DFT results

Calculations on the gas-phase reaction La(OMe)3 + H2O → La(OH)(OMe)2 + MeOH with ωB97M-V//PBE0-D3(BJ) (remark: not checked against measurements; the saddle lies below the separated products; the reactants first form a complex; the barrier from the reactants' complex may be much higher) yield a Gibbs free energy of activation at 298 K and 1 bar (one step, relative to separated reactants) of -21 kJ/mol, a Gibbs free energy of activation at 500 K and 1 bar (one step, relative to separated reactants) of 10 kJ/mol and a Gibbs free energy of activation at 700 K and 1 bar (one step, relative to separated reactants) of 39 kJ/mol.
Calculations on the Mn-decorated Σ13(510)/[001] STGB in bcc-Mo (solute in place of Mo, solute density per area 3.95 nm⁻²) with LDA (remark: the functionals differ on the solute's moment) yield a m_Mn, magnetic moment of the Mn solute of 0.00 Bohr magnetons.
With HSE06, we obtain for a Ge dangling bond backed by two Si and one Ge near the interface of SiO2 on relaxed Si0.25Ge0.75(001) (0.9 Å into the Si0.25Ge0.75 from interface 1, total charge 0, reaction: Ge-H + H′2 → Ge-H′ + HH′) (remark: one path at one site in one model; this method missed its lab check) an initial state (IS) energy with the noninteracting neutral passivated defect and H2 gas molecule as the reference of 0.05 eV and a saddle-point energy measured from the neutral passivated site and a gas-phase H2 molecule at infinite separation of 3.07 eV.
Calculations on an O atom (bonded to 1 In and 2 Zn; 3.34 Å from the defect) at an O vacancy holding one H (charge -1; as H on metal; the missing O was bonded to 1 In and 2 Zn; nearest metals Zn at 1.6 Å, Zn at 1.8 Å, In at 1.8 Å, Zn at 2.8 Å and In at 2.9 Å) in non-crystalline In–Ga–Zn oxide with [In]:[Ga]:[Zn] = 1:1:4 with r2SCAN (remark: such values missed their lab check; a learned potential made the glass; metals trap two of the electrons, and in HSE06 such forms are almost never as stable as charge +1; the sign means little, as η is near 1) yield a NQCC C_Q for ¹⁷O of 3.31 MHz and an EFG tensor asymmetry of 0.93.
With r2SCAN, we obtain for an In atom (bonded to 6 O; 2.59 Å from the defect) at an O vacancy holding two H (charge +2; as one H on metal and a hydroxyl; the missing O was bonded to 4 In; nearest metals In at 2.1 Å, In at 2.2 Å, In at 2.5 Å, In at 2.6 Å and Ga at 3.6 Å) in amorphous indium gallium oxide with an atomic In:Ga ratio of 2:1 (remark: not checked against measurements; a learned potential made the glass; without the cell's charged background, about 0.2 eV higher per unit of positive charge; with the core hole its sign may differ) an In 1s binding energy shift without final-state effects, relative to the In average in the defect-free film of 0.28 eV and an In 1s binding energy shift in the initial-state approximation, relative to the same atom without the defect of 0.34 eV.
With RPBE + defect scattering theory, we obtain for interstitial N next to a vacancy of Hf in Al3Hf [I4/mmm] (D022 structure) (remark: not checked against measurements) a Tr(Δρ0)/(3c) (c → 0) of 35.7 μΩ cm per at.%.
With harmonic transition-state theory on rev-vdW-DF2, we obtain for *HfHF → *HfF + *H on the Hf/N-terminated HfN(100) facet (remark: this method missed its lab check on barriers) a decadic logarithm of the forward rate coefficient in s⁻¹ at 200 °C of -0.9, a decadic logarithm of the forward rate coefficient in s⁻¹ at 300 °C of 1.6, a decadic logarithm of the forward rate coefficient in s⁻¹ at 400 °C of 3.4 and a common logarithm of the rate constant of the back reaction in s⁻¹ per site, at 300 °C and unit coverages of 8.9.
With r2SCAN, we obtain for Co migration by the interstitial mechanism in Ni3Si [Pm-3m] (remark: not checked against measurements) a migration energy in the (010) plane of 0.24 eV, a migration barrier in all three dimensions of 1.28 eV and a dissolution energy of Co at the rate-limiting saddle point (reference: bulk cobalt) of 4.37 eV.
With r2SCAN+rVV10, we obtain for a surface Hf atom (bonded to 6 O, and to Cl of the adsorbate; 3.2 Å below the adsorbate-free surface's top heavy atom; one of 2 alike) beside reacted WCl6 (split into Cl5W (on Hf and O) and Cl (on Hf)) on amorphous HfO2 with 6.7 OH per nm² (coverage 0.84 per nm²) (remark: one small patch, and a learned potential made the glass; other products may be lower) a distance from Hf to its nearest bonded O neighbour of 1.98 Å, a max. Hf-O bond distance of 2.37 Å and a Hf–Cl bond length to the adsorbate of 2.69 Å.
Calculations on an O atom (bonded to 1 Ga and 2 Zn; 3.23 Å from the defect) at interstitial H (charge -1; as H on metal; nearest metals Zn at 1.7 Å, Zn at 1.7 Å, Zn at 2.2 Å, Zn at 2.8 Å and Zn at 3.4 Å) in amorphous Ga-Zn oxide (Ga:Zn = 1:5) with LAK on r2SCAN geometries (remark: such values missed their lab check; a learned potential made the glass; usually not the lowest form at this charge; the sign means little, as η is near 1) yield a NQCC C_Q for ¹⁷O of -3.55 MHz.
With r2SCAN ΔSCF, we obtain for an In atom (neighbours O at 2.06, 2.07, 2.14, 2.19 and 2.23 Å; nearest metal Zn at 3.04 Å; 2.48 Å from the defect) at an O vacancy (charge +2; the missing O was bonded to 3 In; nearest metals In at 2.0 Å, In at 2.5 Å, In at 3.4 Å, In at 3.5 Å and In at 3.7 Å) in amorphous indium zinc oxide with an atomic In:Zn ratio of 2:1 (remark: not checked against measurements; a learned potential made the glass; without the cell's charged background, about 0.2 eV higher per unit of positive charge) a ΔEB(In 3d) with respect to the pristine-film In average of 0.11 eV.
Calculations on BN in the cubic F-43m structure with 3.12% of the N atoms replaced by O (2.7×10²¹ cm⁻³) (regularly spaced neutral dopants, constrained to the pristine r2SCAN cell, no SO coupling) with r2SCAN (remark: not checked against measurements) yield a valence-band shift ΔEv relative to the undoped crystal, aligned at the host cores of -0.123 eV, a spectral weight retained by the valence band edge of 99 %, an oxygen character of the valence band edge of 1.7 %, a doping-induced conduction band edge shift (aligned at the host cores) of -0.136 eV, a band-unfolding weight of the CBM state of 97 % and an atom-projected weight of O at the conduction band edge EC of 2.4 %.
Calculations on a Cl atom (bonded to Ta; Cl-Ta 2.22 Å) of intact adsorbed TaCl5 on clean β-Si3N4(0001) slab (coverage = 0.67/nm2) with HSE06 ΔSCF on r2SCAN+rVV10 geometries (remark: not checked against measurements; the surface is metastable, as it has a lower form; partly dissociated, with a bond stretched by over 18%; less sure, as electrons probably drifted into a level that the hole pulls down) yield a Cl 2p3/2 CLS relative to gas-phase TaCl5 (Cl bonded to Ta, averaged over 5 atoms) of -0.41 eV.
With TASK, we obtain for P on Si's site with added H near the interface of SiO2 on the polar faces of 4H-SiC (3.2 Å into the 4H-SiC from interface 1, the Si face, (0001), of 4H-SiC against SiO2) (remark: one site in one model; a metastable level in HSE06; the same calculation in HSE06 missed its lab check) an Et − Ev (+1/0), 4H-SiC of 1.24 eV.
Calculations on the reaction H* + H* → H2(g) (recombinative desorption) at two bonded surface atoms (Ga-H and N-H) on otherwise clean GaN(10-10) with one Si atom in the nearest like top site that isn't bonded to the site (cell cross-section 1.32 nm² parallel to the surface) with transition-state theory on HSE06-D3(BJ)//r2SCAN+rVV10 (remark: r2SCAN+rVV10 missed its lab check on barriers) yield a log10[k(700 °C)/s⁻¹] of 0.9, a log10[k(900 °C)/s⁻¹] of 3.1 and a log10[k(1100 °C)/s⁻¹] of 4.6.
With PBEsol on r2SCAN geometries, we obtain for Mn on Rh's site in RhAl [Pm-3m] (rich limits set by the pure elements or spontaneous vacancies, ignoring other compounds) (remark: not checked against measurements) a Mn impurity formation energy in the Rh-rich limit, referenced to bulk Mn of 1.55 eV and a Mn impurity formation energy in the Al-rich limit, referenced to bulk Mn of -0.39 eV.
Calculations on Cr diffusion in bulk hcp Ru with PBEsol (remark: the same calculation in r2SCAN missed its lab check) yield a Qd, including any defect formation of 5.20 eV.
Calculations on B on the C site next to B on the C site (B_C–B_C) in beta-SiC (3C polytype, charge -1, spin 1/2, about C2v symmetry, nucleus: Si with 3 C at 1.89 to 1.91 Å and 1 B at 1.96 Å, 1.96 Å from the atom with the most spin, mean of 2 alike) with HSE06 yield a site spin magnetisation (Voronoi-cell integration) of 0.064 electrons, a net s-electron spin within the atom's projector augmented-wave sphere of 0.007 electrons, a p-orbital spin population in the atom's PAW sphere of 0.032 electrons and a d contribution to the site's PAW-sphere spin magnetisation of 0.008 electrons.
Calculations on the oxidative addition reaction Rh(Me-amd)(CO)2(g) + GeH4(g) → RhH(Me-amd)(GeH3)(CO)2(g) (Me-amd: N,N'-dimethylacetamidinate) with transition-state theory with Eckart tunneling on PBE0-D3(BJ)//ωB97X-D3(BJ) (remark: the same calculation in ωB97M-V missed its lab check on rates; may be far slower at low pressure) yield a log10(k∞/cm³ molecule⁻¹ s⁻¹) at 100 °C of -19.1, a log10(k∞/cm³ molecule⁻¹ s⁻¹) at 200 °C of -18.0, a log10(k∞/cm³ molecule⁻¹ s⁻¹) at 300 °C of -17.2 and a log10(k∞/cm³ molecule⁻¹ s⁻¹) at 400 °C of -16.6.
With r2SCAN ΔSCF on r2SCAN+rVV10 geometries, we obtain for a C atom (in C5H7O2; bonded to O and 2 C; one of 2 alike) of reacted acetylacetone (enol) (split into C5H7O2 (on In) and H (on O)) on (111) facet of In2O3 in the bixbyite structure, hydroxylated to 3.4 bridging OH per nm² (coverage = 0.56/nm2) (remark: not checked against measurements; other products may be lower) an initial-state part of the C 1s shift (relative to C bonded to O and 2 C in gaseous Hacac, C-O 1.25 Å, C-C 1.43 to 1.50 Å) of -0.06 eV.
With PBEsol on r2SCAN geometries, we obtain for Zr migration by the vacancy mechanism in NbC [Fm-3m] (on Nb's site, paired with a vacancy of Nb) (remark: not checked against measurements; the ideal crystal is unstable in this method) a solute–vacancy binding enthalpy at 0 K (positive when the pair is bound) of -0.05 eV.
Calculations on Si on the Al site next to a vacancy on the Al sublattice (Si_Al–V_Al) in AlN (spin-polarized, total moment 2 μB at charge state +2 and 3 μB at charge state +1, not the lowest-energy structure but a metastable one at charge state +2) with HISS (remark: may be a broken-symmetry spin state; the spin is unsure; the pair isn't bound at some charges; such values missed their lab check) yield a Franck–Condon relaxation energy in charge state +2 after a vertical transition from charge state +1 of 0.94 eV, a Huang–Rhys factor for lattice relaxation after the charge-state change +1 → +2, evaluated in charge state +2 of 14, an effective vibrational quantum ħΩ at charge +2 along the generalized coordinate Q between charge states +2 and +1 of 61 meV, a Franck–Condon relaxation energy in charge state +1 after a vertical transition from charge state +2 of 0.88 eV, a Huang–Rhys factor for lattice relaxation after the charge-state change +2 → +1, evaluated in charge state +1 of 13 and an effective vibrational quantum ħΩ at charge +1 along the generalized coordinate Q between charge states +2 and +1 of 63 meV.
Calculations on Mg-doped m-Hf0.25Zr0.75O2 (P21/c), 6.25 cat% Mg, with 3.12% compensating O vacancies (0 GPa, Zr23Hf7Mg2O62 quasirandom supercell, single configuration) with r2SCAN+rVV10 yield an effective coordination number (ECN) of Mg of 5.7, a mean bond distance of Mg to its bonded neighbours of 2.110 Å, an effective coordination number (ECN) of Zr of 6.5, a mean bond distance of Zr to its bonded neighbours of 2.134 Å, an effective coordination number (ECN) of Hf of 6.6 and a mean bond distance of Hf to its bonded neighbours of 2.122 Å.
With HSE06 (partly with r2SCAN force constants) + T-matrix and Boltzmann transport, we obtain for Hf on the Ga site (Hf_Ga) in GaAs (neutral charge state with 1 unpaired electron) (remark: the same calculation in r2SCAN missed its lab check; leaves out scattering by the defect's spin or reorientation; from a small supercell, whose images affect the defect strongly; the force constants are rough) a lattice thermal conductivity at 300 K for a defect concentration of 1 × 10¹⁷ cm⁻³ of 46.1 W/mK, a kL (300 K, defect conc. 1e18 cm⁻³) of 44.9 W/mK, a κph (T = 300 K, n_def = 1 × 10¹⁹ cm⁻³) of 38.2 W/mK, a κ_latt(300 K) at a defect concentration of 1×10²⁰ cm⁻³ of 22.4 W/mK and a lattice thermal conductivity κL (300 K, 1e21 defects/cm³) of 8.64 W/mK.
Calculations on O on the S site next to H in an interstitial position (O_S–H_i) in 2H-MoS2 (2H polytype, at the measured lattice, charge 0, Cs symmetry, local vibrational mode: the 3rd highest of 4, a bend or wag of H across its bond to O) with HSE06 yield a harmonic frequency of 636 cm^-1.
Calculations on the aqueous cleavage of the Si-Si bond of Si(OH)2-Si on an edge of a ten-atom cage cut from silicon and capped with H, as on a (100) face (a cluster model of silicon) by acid hydrolysis with H3O⁺ (1 M etchant, +3 explicit H2O, direct reaction, no adduct formed) with LC-ωPBE-D3(BJ)/SMD//B3LYP-D4 (remark: this method missed its lab check; probably too high, as the hydronium must stay beside the bond) yield a relative Gibbs energy of the pre-reactive complex (25 °C, separated reactants as zero) of 32.4 kJ/mol, a relative Gibbs free energy of transition state 1 at 25 °C (Si–O bond making, Si–Si bond breaking and H transfer, separated reactants = 0) of 135.7 kJ/mol, a G(intermediate) − G(separated reactants) at 25 °C (bond broken, new group on the center) of 135.4 kJ/mol and a Gibbs energy ΔG of the post-reactive complex relative to the reactants at infinite separation (25 °C) of -36.3 kJ/mol.
With HISS + transition-state theory with a kT/h prefactor, we obtain for O-vacancy defect near the interface between HfSiO4 and Si(001) (2.7 Å into the amorphous HfSiO4 from interface 1, the upper (001) face of Si against HfSiO4, total charge 0, reaction: the O vacancy + H2 → 2 H on its cations) (remark: one path at one site in one model; an end point may not be fully relaxed; more than one step, with one saddle converged; not checked against measurements) a log10 of the ZPE-corrected forward rate constant in s⁻¹ at 125 °C of 4.1 and a log10 of the ZPE-corrected forward rate constant in s⁻¹ at 400 °C of 8.0.
With r2SCAN+rVV10, we obtain for AlMe2(OiPr) adsorbed on bare TiN(111), ending in Ti (undissociated, 1.08 molecules/nm²) (remark: this method missed its lab check; the program warned about an electronic state; the slab's magnetism is unchecked; the slab's magnetism is probably much exaggerated; counts from the monomer, though the vapour can be largely dimers; at best metastable, as a reacted form is lower in r2SCAN+rVV10) an E_slab+ads − E_slab − E_ads,free of -2.96 eV.
Calculations on a W atom (in F4W; bonded to 4 F, and to 3 O of the surface) of the adsorbed product of the step O-H* + O-WF5* → (O)2WF4* + HF (earlier: WF6 binds at O-H and loses F as HF) on hydroxylated α-Al2O3(0001), with 15.3 bridging OH per nm² (coverage 0.73 per nm²) with PBEsol ΔSCF on r2SCAN+rVV10 geometries (remark: not checked against measurements; the product may have lower forms; less sure, as electrons probably drifted into a level that the hole pulls down; less sure for a transition metal in a compound) yield a W 4f7/2 chemical shift referenced to the tungsten atom bonded to 6 F in the free WF6 molecule of -5.03 eV.
With LAK on r2SCAN geometries, we obtain for Te-doped GaSb (F-43m, 6.25% of Sb sites substituted, 1.1×10²¹ cm⁻³) (non-SOC calculation, ordered array of charge-neutral dopants, undoped r2SCAN+rVV10 cell parameters) (remark: not checked against measurements) a valence-band shift ΔEv relative to the undoped crystal, aligned at the host cores of -0.124 eV, a spectral weight retained by the valence band edge of 98 %, a tellurium character of the valence band edge of 3.3 %, a doping-induced conduction band edge shift (aligned at the host cores) of -0.160 eV, a band-unfolding weight of the CBM state of 97 % and an atom-projected weight of Te at the conduction band edge EC of 3.4 %.
Calculations on a Ga atom (bonded to 4 O at 1.83 to 1.86 Å) in amorphous Ga-Zn oxide (Ga:Zn = 2:1) (defect-free, quenched sample 8) with HSE06 on r2SCAN geometries (remark: such values missed their lab check; a learned potential made the glass) yield a ⁷¹Ga quadrupole coupling constant (C_Q) of 10.3 MHz.
Calculations on a Ga atom (bonded to 4 O; 2.50 Å from the defect) at an O vacancy (charge +2; the missing O was bonded to 2 Ga and 1 Zn; nearest metals Zn at 2.1 Å, Ga at 2.1 Å, Ga at 2.5 Å, Ga at 3.1 Å and Ga at 3.7 Å) in amorphous gallium zinc oxide with an atomic Ga:Zn ratio of 1:1 with LAK on r2SCAN geometries (remark: such values missed their lab check; a learned potential made the glass; includes a lasting rearrangement of the glass) yield a ⁷¹Ga quadrupole coupling constant (C_Q) of 49.2 MHz.